| Crystal | Symmetry | System | Method | Conductivity mass with 10²¹ electrons per cm³ at 600 K [mₑ] | Complexity factor with 10²¹ electrons per cm³ at 600 K | Peak power factor with electrons at 600 K for 10 fs along the best axis [μW/(cm K²)] | Conductivity mass with 10²¹ holes per cm³ at 600 K [mₑ] | Complexity factor with 10²¹ holes per cm³ at 600 K | Peak power factor with holes at 600 K for 10 fs along the best axis [μW/(cm K²)] |
|---|---|---|---|---|---|---|---|---|---|
| Se3 Ti1 | Pmmn | temperature: 600, doping: 21 | r2SCAN meta-GGA | 0.54 | 11.7 | 276.1 | 0.96 | 1.7 | 49.9 |